{"compound": "U2TlSe6", "space_group": "Immm", "system": "(100) surface, 5.9 Å film", "method": "GGA-PBEsol", "magnetic moment per atom [μB per atom]": 0.4}
{"compound": "orthorhombic Sc3CoAg2", "space_group": "Cmmm", "system": "(010) surface plane, film 20.5 angstroms in thickness", "method": "r²SCAN", "γ_surf [J m⁻²]": 1.4}
{"compound": "trigonal AlSiCN", "space_group": "P3m1", "system": "(11-20) surface plane, film 7.7 angstroms in thickness", "method": "HSE", "EA [eV]": 2.8}
{"compound": "monoclinic Pd2Au5Ag2", "space_group": "C2/m", "system": "(001) surface plane, film 8.1 angstroms in thickness", "method": "GGA-PBEsol", "γ_surf [J m⁻²]": 1.3}